DFT results

r2SCAN+rVV10 shifted to the HSE06 gap predicts that NaCSO3Cl3·H2O (P21/c) has a lowest photon energy with direct absorption coefficient α_dir ≥ 1 μm⁻¹ of 6.50 eV, a calculated absorption threshold measured from the band-gap energy of 0.22 eV, a lowest photon energy with direct absorption coefficient α_dir ≥ 10 μm⁻¹ of 6.99 eV, an α_dir(589 nm) of 0.00 per μm and an ideal solar cell efficiency for a 0.5 μm thick absorber with direct absorption only of 0.0 %.